Simulation summary

calcium silver fluoride (CaAg₂F₈) (I422)
functional: r2SCAN meta-GGA
1D u_rms(Ag) at 0 K: 0.040 Å
1D u_rms(Ca) at 0 K: 0.050 Å
1D u_rms(F) at 0 K: 0.069 Å

ZnInON (Pmc2₁), holes in the valence band
functional: HSE06+SOC
S at carrier concentration 1e+18 cm⁻³ and T = 600 K: 706 uV/K
S at carrier concentration 1e+19 cm⁻³ and T = 600 K: 508 uV/K
S at carrier concentration 1e+20 cm⁻³ and T = 600 K: 312 uV/K
S at carrier concentration 1e+21 cm⁻³ and T = 600 K: 139 uV/K

YCo2SiP (I4mm)
functional: r2SCAN+SOC
orbital contribution to the Y magnetic moment with spins oriented along the c axis: -0.004 μB
orbital moment of Y for a-axis magnetisation: -0.005 μB
orbital moment of Co for a-axis magnetisation: 0.017 μB

Sc-Ti compound ScTi (Pbcm)
functional: r2SCAN meta-GGA
remark: The state that began with all its spins parallel has lost its moments, and lies 20 meV per spin above this order in r2SCAN, which is far less than parallel spins do in the model. So its spins don't follow the model, and none of these values can be relied on
Néel temperature TN: 220 K
mean-field ordering temperature: 342 K

V-Rh-Ir-Ga compound VRhIrGa (I4̄m2), 193Ir Mössbauer spectroscopy
functional: r2SCAN meta-GGA
Ir quadrupole splitting: 1.24 mm/s
Vzz at the Ir nucleus: 8.06 ×10²¹ V/m²
EFG asymmetry parameter η at the Ir site: 0.03

Sc2HfVO6 (R3)
functional: r2SCAN+SOC
magneto-crystalline anisotropy energy density K_MCA: 0.013 MJ/m³
magnetocrystalline anisotropy energy: 0.0094 meV per magnetic atom

BeMn on amorphous SiO2
functional: r2SCAN meta-GGA
remark: a learned potential made the glass
work of separation with slabs frozen at the interface geometry: 1.422 J/m2

barium rhodium iridium antimonide (BaRhIrSb₂) (I4̄m2), 193Ir Mössbauer spectroscopy
functional: r2SCAN+rVV10
Ir quadrupole splitting: 0.30 mm/s
Vzz at the Ir nucleus: 1.97 ×10²¹ V/m²
EFG asymmetry parameter η at the Ir site: 0.00

magnesium vanadium bromide (Mg₃VBr₈) (R3̄m)
functional: r2SCAN+SOC
V orbital magnetic moment (spin quantization axis along [−0.17 −0.35 1]): -0.006 μB

Hf-Co-Rh-Pt compound HfCoRhPt (Pmmm)
functional: r2SCAN meta-GGA
Vzz at the Pt nucleus: 14.9 ×10²¹ V/m²
EFG asymmetry parameter η at the Pt site: 0.96

NaAu(IO₃)₄ (P1), 197Au Mössbauer spectroscopy
functional: r2SCAN meta-GGA
Au quadrupole splitting: 1.52 mm/s
Vzz at the Au nucleus: 14.1 ×10²¹ V/m²
EFG asymmetry parameter η at the Au site: 0.29

zirconium titanium carbide (ZrTiC) (Pmmn)
functional: r2SCAN meta-GGA
(ρλ)_max (worst transport axis): 58.5 ×10⁻¹⁶ Ω m²

CuGa2AsS2 (I-4m2)
functional: r2SCAN meta-GGA
e⁻ polaron eff. mass: 0.12 m0
m* (hole polaron): 0.65 m0

Ba-Pt-Al compound Ba₂PtAl (R3m)
functional: r2SCAN+rVV10
formation enthalpy: -0.6 eV atom⁻¹

K₂AmTeO₆ (Fm3̄m)
functional: r2SCAN meta-GGA
Vzz at the O nucleus: 12.4 ×10²¹ V/m²
EFG asymmetry parameter η at the O site: 0.03
magnitude of the O quadrupole coupling constant: 7.67 MHz
O NQR frequency ν_NQR (highest line): 2.30 MHz

Y₃RhIrPtZn₃ (P6̄)
functional: r2SCAN meta-GGA
magnitude of the Ir quadrupole coupling constant: 531 MHz
Ir NQR frequency ν_NQR (highest line): 265 MHz
Vzz at the Pt nucleus: 21.3 ×10²¹ V/m²
EFG asymmetry parameter η at the Pt site: 0.00

YMoN3 (P21/m)
functional: r2SCAN meta-GGA
m* (hole polaron): 1.2 m0

Li4Ca2MgSi2N6 (C2/m), Cr on Mg's site
functional: DD-RSH-CAM
remark: further charges may be stable
(+/2+) level relative to the valence band maximum: 0.01 eV
(-/0) level's depth below the conduction band minimum: 0.11 eV

Sr-Ag-Hg compound Sr₂AgHg (Amm2)
functional: r2SCAN meta-GGA
Vzz at the Hg nucleus: 9.91 ×10²¹ V/m²
EFG asymmetry parameter η at the Hg site: 0.32
magnitude of the Hg quadrupole coupling constant: 92.7 MHz
Hg NQR frequency ν_NQR (highest line): 47.2 MHz

Sr-Pd-Pt compound Sr₈Pd₂Pt (C2/m)
functional: r2SCAN meta-GGA
Vzz at the Pt nucleus: -8.10 ×10²¹ V/m²
EFG asymmetry parameter η at the Pt site: 0.37

WMo₂Se₄S₂ (P3m1)
functional: HSE06+SOC
σc/τ (undoped, 600 K): 1e-05 ×10¹⁸ per Ω m s
σc/τ (undoped, 900 K): 0.00061 ×10¹⁸ per Ω m s

Y₄ZnPTe₂ (P2/m)
functional: r2SCAN+rVV10
formation enthalpy: -1.3 eV atom⁻¹

manganese chromium vanadium sulfide (MnCrVS₄) (Cm)
functional: r2SCAN meta-GGA
r.m.s. amplitude of vibration of manganese parallel to the a axis at 298 K: 0.086 Å
rms vibrational amplitude of Mn in the b direction at 298 K: 0.093 Å
u_rms of Mn along c at 298 K: 0.082 Å
r.m.s. amplitude of vibration of chromium parallel to the a axis at 298 K: 0.076 Å
rms vibrational amplitude of Cr in the b direction at 298 K: 0.076 Å
u_rms of Cr along c at 298 K: 0.072 Å

SrIrAlSi2 (I-4m2)
functional: r2SCAN meta-GGA
Vzz at the Ir nucleus: -4.98 ×10²¹ V/m²
EFG asymmetry parameter η at the Ir site: 0.00

BaGeP2 (I-42d)
functional: r2SCAN+rVV10
1D u_rms(Ba) at 298 K: 0.112 Å
1D u_rms(Ge) at 298 K: 0.091 Å
1D u_rms(P) at 298 K: 0.108 Å

barium zinc manganese fluoride (BaZnMn₂F₈) (P2/m)
functional: r2SCAN+SOC
magneto-crystalline anisotropy energy density K_MCA: 0.067 MJ/m³
magnetocrystalline anisotropy energy: 0.036 meV per magnetic atom

yttrium cobalt phosphide (YCo₅P₂) (Immm)
functional: r2SCAN+SOC
Y orbital magnetic moment (spin quantization axis along [0.55 1 0]): -0.001 μB
Y orbital magnetic moment (spin quantization axis along [1 −0.18 0]): -0.005 μB

PdIrTe4 (P2/m)
functional: r2SCAN+rVV10
magnitude of the Ir quadrupole coupling constant: 188 MHz
Ir NQR frequency ν_NQR (highest line): 94.7 MHz

monoclinic AlNbO4 (C2/m), Ti on Nb's site, in the growth that favours it most
functional: r2SCAN with HSE06 band edges
defect formation enthalpy with the Fermi energy at midgap: 0.69 eV

SrVO₂(SeO₃)F (Pbca), Ni substitutional on vanadium
functional: r2SCAN with HSE06 band edges
remark: further charges may be stable
(3-/2-) level's depth below the conduction band minimum: 0.41 eV

Y-Co-Au compound Y₂CoAu (P4/mmm), 197Au Mössbauer spectroscopy
functional: r2SCAN meta-GGA
Au quadrupole splitting: -2.05 mm/s
Vzz at the Au nucleus: -19.3 ×10²¹ V/m²
EFG asymmetry parameter η at the Au site: 0.00

PuNCl (R3̄m)
functional: r2SCAN+rVV10
formation enthalpy: -2.0 eV atom⁻¹